Computed values

Al2S3 (space group I41md); DD-r2SCANH; calculated bandgap 5.13 eV; vs experimental value: Al2S3 (wurtzite): band gap 4.1 eV (298 K)
orthorhombic Co6 Ni1 Pd1 (space group Pmm2, #25); PBEsol+DMFT; largest persistent d-electron local moment in the paramagnet 0.963 μB; largest equal-time local magnetic moment of any d shell 1.678 μB; mass enhancement factor 2.423
tetragonal Si10 Ta1 Ti2 V2 (space group I4/mmm, #139); DFT (PBEsol); volume 13.5 Å^3/atom
trigonal As1 Ba1 Bi1 Mg2 (space group P3m1, #156); HSE06 hybrid DFT; unit cell dimension a 4.677 angstrom; c lattice constant 8.014 angstrom; calculated density 5.138 g/cm^3; mean distance to the closest neighbouring atom 2.895 angstrom
tetragonal Ca1 N1 O2 Sb1 (space group I4/mcm, #140); LAK; heat of formation -1.59 eV per atom
triclinic C16H14IN3S2 (space group P1, #1); HSE06+D3(BJ) (remark: doubtful); mh* (harmonic average over directions) 8.024 m0
monoclinic Pd2 Si4 Ti1 Zr1 (space group Pm, #6), +1.5% (001) biaxial strain, out-of-plane dimension fixed; r2SCAN+rVV10; density of states N(E) averaged over approximately EF ± 0.2 eV 0.388 states/eV per atom
monoclinic K1 Pb2 Rb3 Zn2 (space group Pm, #6), in the Rb3KCd2Pb2 lattice; DFT (PBEsol); K0 9 GPa
tetragonal Re1 Ru4 V5 (space group P4/mmm, #123); r2SCAN+rVV10; density of states N(E) averaged over approximately EF ± 0.2 eV 1.318 states/eV per atom
B11 TiAu (space group P4/nmm, #129); optB86b-vdW (remark: doubtful: it includes the strain energy of another functional's geometry); heat of formation -0.46 eV per atom
CdHg3Zn3Te7 (space group R3m); r2SCAN meta-GGA; volume 32.4 Å^3/atom
AgCuCdSiTe4 (space group I-4), +0.8% biaxial strain in the (001) plane; HSEsol; calculated lowest direct band-gap energy E_dir 1.031 eV
La2ZrO2 (space group I4/mmm); HSE06 hybrid DFT; volume 26.2 Å^3/atom
YScO4 (space group Cm); r2SCAN meta-GGA; heat of formation -3.21 eV per atom
TiNbCo3Al3 (space group Pmm2); r2SCAN meta-GGA (remark: doubtful); volume 13.9 Å^3/atom
hexagonal Au2 Mo1 (space group P6/mmm, #191); r2SCAN meta-GGA; heat of formation 0.34 eV per atom
monoclinic Ge3 N8 Si1 Sn2 (space group Pm, #6); DFT (PBEsol); calculated bandgap 1.40 eV
tetragonal Ca2 Cu1 In1 O3 S1 (space group P4/nmm, #129); MACE-MPA-0 (machine-learned potential) (remark: without LO-TO splitting); highest optical phonon frequency at Γ 664 cm⁻¹
tetragonal Fe3 Mo1 Ta4 (space group I4/mmm, #139); DFT (PBEsol); volume 14.5 Å^3/atom
Y2Si2O7 (space group P21/m), +1% biaxial strain in the (010) plane, other dimensions held; r2SCAN meta-GGA; me* 0.48 m0
Ag2Rh5 (space group I4/mmm); HSE06 hybrid DFT; heat of formation 0.10 eV per atom
tetragonal Ag1 B1 Cd1 Hg1 Se4 (space group I-4, #82), +3% [100] uniaxial strain, lateral dimensions fixed; HSE06 hybrid DFT; calculated bandgap 0.80 eV
tetragonal Fe1 Ru2 V5 (space group I4/mmm, #139), +2% [001] uniaxial strain, lateral dimensions fixed; mBEEF; density of states N(E) averaged over approximately EF ± 0.2 eV 0.736 states/eV per atom
hexagonal Ag1 Cu7 (space group P-6m2, #187), at p = 6 GPa; r2SCAN meta-GGA; calculated bandgap 0.00 eV